Simulation summary

DFT (PBEsol) run on ScHf6N (space group C2/c), neutral Sc vacancy, Sc-rich finished: defect formation energy = 3.0 eV
r2SCAN meta-GGA run on Ir3Al5 (space group C2/c), neutral Ir vacancy, Ir-rich finished: defect formation energy = 1.6 eV
r2SCAN+rVV10 run on tetragonal YCu2ScTe4 (space group I-4, #82), neutral Cu vacancy defect (Vac_{Cu}), copper-rich environment finished: defect formation energy = 0.7 eV
r2SCAN meta-GGA run on Cu2CdGeTeSe3 (space group Cm), neutral Cu vacancy, Cu-rich finished: defect formation energy = 0.2 eV
r2SCAN meta-GGA run on cubic Ag3Sn2Ge3P6 (space group I-43m, #217), neutral Ag vacancy defect (Vac_{Ag}), silver-rich environment finished: defect formation energy = 0.5 eV
r2SCAN+rVV10 run on rock-salt terbium monoselenide, neutral Se vacancy defect (Vac_{Se}), selenium-rich environment finished: defect formation energy = 4.5 eV
r2SCAN+rVV10 run on monoclinic Ag2ZnSiTe2Se2 (space group C2, #5), neutral Zn vacancy defect (Vac_{Zn}), zinc-rich environment finished: defect formation energy = 1.7 eV
r2SCAN meta-GGA run on rhombohedral Y2Co7 (space group R-3m, #166), neutral Y vacancy defect (Vac_{Y}), yttrium-rich environment finished: defect formation energy = 1.7 eV
r2SCAN meta-GGA run on hexagonal Ta5N6 (space group P6_3/mcm, #193), neutral N vacancy defect (Vac_{N}), nitrogen-rich environment finished: defect formation energy = 2.6 eV
r2SCAN meta-GGA run on hexagonal LaAg2Zn3 (space group P6/mmm, #191), neutral La vacancy defect (Vac_{La}), lanthanum-rich environment finished: defect formation energy = 2.8 eV
r2SCAN+rVV10 run on orthorhombic Na2AuSb (space group Cmcm, #63), neutral Au vacancy defect (Vac_{Au}), gold-rich environment finished: defect formation energy = 1.2 eV
r2SCAN meta-GGA run on monoclinic K2Cd2O3 (space group P2_1/c, #14), neutral Cd vacancy defect (Vac_{Cd}), cadmium-rich environment finished: defect formation energy = 4.2 eV